{"formula": "BaAlGeF", "sg": "P3m1", "xc": "r2SCAN+rVV10", "magnetic moment per atom [μ_B/atom]": 0.00}